Formula, Symmetry, Case, Method, Result
BeAlPTe, R3m, Si on P's site, "the study of a defect (r²SCAN, against HSE06's band edges)", "defect formation energy for a midgap Fermi level, minimized over the allowed atomic chemical potentials 0.84 eV"
Lu₃YS₆, Fdd2, Mg_Lu center, "the study of a defect (r²SCAN, against HSE06's band edges, with one trapped carrier's self-interaction removed)", "defect formation energy for a midgap Fermi level, minimized over the allowed atomic chemical potentials 0.58 eV"
willemite (Zn₂SiO₄), -, Hᵢ center, "the study of a defect (r²SCAN, against HSE06's band edges)", "defect formation energy for a midgap Fermi level, minimized over the allowed atomic chemical potentials 0.42 eV"
YAlS₃, Pnma, Be_Al center, "the study of a defect (r²SCAN, against HSE06's band edges)", "defect formation energy for a midgap Fermi level, minimized over the allowed atomic chemical potentials 0.71 eV"
Li₃NdOTeSe, P4/nmm, N_O center, "the study of a defect (r²SCAN+rVV10, against HSE06's band edges, with one trapped carrier's self-interaction removed)", "defect formation energy for a midgap Fermi level, minimized over the allowed atomic chemical potentials 0.25 eV"
TlYTeSe, R3m, Hᵢ center, "the study of a defect (r²SCAN, against HSE06's band edges)", "defect formation energy for a midgap Fermi level, minimized over the allowed atomic chemical potentials 1.17 eV"
Be₄PoSe₃, P3m1, Hᵢ center, "the study of a defect (r²SCAN+rVV10, against HSE06's band edges)", "defect formation energy for a midgap Fermi level, minimized over the allowed atomic chemical potentials 0.91 eV"
delafossite CuAlO₂, R3̄m, Hᵢ center, "the study of a defect (r²SCAN, against HSE06's band edges)", "defect formation energy for a midgap Fermi level, minimized over the allowed atomic chemical potentials 1.84 eV"
AlSI, Pca21, P on S's site, "the study of a defect (r²SCAN+rVV10, against HSE06's band edges)", "defect formation energy for a midgap Fermi level, minimized over the allowed atomic chemical potentials 0.94 eV"
Li₄Be₃ZnSb₄, I4̄2m, Hᵢ center, "the study of a defect (r²SCAN, against HSE06's band edges)", "defect formation energy for a midgap Fermi level, minimized over the allowed atomic chemical potentials 1.48 eV"
ZnAl2O4 spinel, Fd-3m, interstitial F, "the study of a defect (r²SCAN, against HSE06's band edges)", "defect formation energy for a midgap Fermi level, minimized over the allowed atomic chemical potentials 4.17 eV; formation energy of interstitial F at mid-gap, referenced to elemental F 1.29 eV"
HgZn₂Be₂S₅, P2/c, P_S center, "the study of a defect (r²SCAN+rVV10, against HSE06's band edges)", "defect formation energy for a midgap Fermi level, minimized over the allowed atomic chemical potentials 1.06 eV"
PbLa₂O₄, Fd3̄m, N_O center, "the study of a defect (r²SCAN, against HSE06's band edges)", "defect formation energy for a midgap Fermi level, minimized over the allowed atomic chemical potentials 2.26 eV"
cubic ZrOS, -, N_O center, "the study of a defect (r²SCAN, against HSE06's band edges)", "defect formation energy for a midgap Fermi level, minimized over the allowed atomic chemical potentials 0.84 eV"
La₄Zn₃O₄TeSe₂S₂, I4̄m2, As_Se center, "the study of a defect (r²SCAN, against HSE06's band edges)", "defect formation energy for a midgap Fermi level, minimized over the allowed atomic chemical potentials -0.17 eV"
CuHgBeAlTe4, I-4, Cu vacancy, "the study of a defect (r²SCAN, against HSE06's band edges)", "defect formation energy for a midgap Fermi level, minimized over the allowed atomic chemical potentials -0.35 eV"
BaB₅C₂N₂H₃, Cm, Be_B center, "the study of a defect (r²SCAN, against HSE06's band edges)", "defect formation energy for a midgap Fermi level, minimized over the allowed atomic chemical potentials 0.95 eV"
HfMo2O8, P-31c, interstitial Ru, "the study of a defect (r²SCAN+rVV10, against HSE06's band edges)", "defect formation energy for a midgap Fermi level, minimized over the allowed atomic chemical potentials 0.83 eV; formation energy of interstitial Ru at mid-gap, referenced to elemental Ru 0.36 eV"
TmCuO₂, P6₃/mmc, Ca_Tm center, "the study of a defect (r²SCAN, against HSE06's band edges, with one trapped carrier's self-interaction removed)", "defect formation energy for a midgap Fermi level, minimized over the allowed atomic chemical potentials -0.74 eV"
Ga₄AsPS₃, Pca2₁, Ge_As center, "the study of a defect (r²SCAN+rVV10, against HSE06's band edges, with one trapped carrier's self-interaction removed)", "defect formation energy for a midgap Fermi level, minimized over the allowed atomic chemical potentials 0.72 eV"
Cu₂ZnSiTeSe₃, Cm, Ni_Cu center, "the study of a defect (r²SCAN, against HSE06's band edges)", "defect formation energy for a midgap Fermi level, minimized over the allowed atomic chemical potentials 1.08 eV"
AlOF, Pmn2₁, Naᵢ center, "the study of a defect (r²SCAN, against HSE06's band edges)", "defect formation energy for a midgap Fermi level, minimized over the allowed atomic chemical potentials 1.73 eV; formation energy of interstitial Na at mid-gap, referenced to elemental Na 0.69 eV"
spinel MgRh2O4, Fd-3m, N on O's site, "the study of a defect (r²SCAN, against HSE06's band edges)", "defect formation energy for a midgap Fermi level, minimized over the allowed atomic chemical potentials 2.52 eV"
Ca₃SnO, P6₃/mmc, Hᵢ center, "the study of a defect (r²SCAN, against HSE06's band edges)", "defect formation energy for a midgap Fermi level, minimized over the allowed atomic chemical potentials 0.59 eV"
CuMg₈Zn₆AlTe₁₆, I4̄2m, Li_Mg center, "the study of a defect (r²SCAN, against HSE06's band edges, with one trapped carrier's self-interaction removed)", "defect formation energy for a midgap Fermi level, minimized over the allowed atomic chemical potentials 0.01 eV"
AgInGeS₄, I4̄, Ga_Ge center, "the study of a defect (r²SCAN, against HSE06's band edges, with one trapped carrier's self-interaction removed)", "defect formation energy for a midgap Fermi level, minimized over the allowed atomic chemical potentials 0.51 eV"
K₂PbO₂, P1̄, F_O center, "the study of a defect (r²SCAN, against HSE06's band edges, with one trapped carrier's self-interaction removed)", "defect formation energy for a midgap Fermi level, minimized over the allowed atomic chemical potentials 0.68 eV"
Ga₃Si₄S₃, P3m1, Hᵢ center, "the study of a defect (r²SCAN+rVV10, against HSE06's band edges)", "defect formation energy for a midgap Fermi level, minimized over the allowed atomic chemical potentials 1.51 eV"
LiCuZnTe₂, P4̄m2, Hᵢ center, "the study of a defect (r²SCAN, against HSE06's band edges)", "defect formation energy for a midgap Fermi level, minimized over the allowed atomic chemical potentials 1.73 eV"
phenakite-type BeP₂N₄, -, Si_P center, "the study of a defect (r²SCAN+rVV10, against HSE06's band edges, with one trapped carrier's self-interaction removed)", "defect formation energy for a midgap Fermi level, minimized over the allowed atomic chemical potentials 0.10 eV"
SrPb₂NdGaTi₃O₁₂, P1, Al_Ti center, "the study of a defect (r²SCAN, against HSE06's band edges, with one trapped carrier's self-interaction removed)", "defect formation energy for a midgap Fermi level, minimized over the allowed atomic chemical potentials 0.11 eV"
NdAlO3, R-3c, Be on Al's site, "the study of a defect (r²SCAN, against HSE06's band edges, with one trapped carrier's self-interaction removed)", "defect formation energy for a midgap Fermi level, minimized over the allowed atomic chemical potentials 0.67 eV"